DFT results

GaIn2Sb3 in Cc, monoclinic; DFT-PBEsol; V/N 32.5 Å^3/atom
In2AlSbAs2 in P3m1, +1.6% biaxial strain in the (0001) plane; DFT-r2SCAN; theoretical Eg 0.00 eV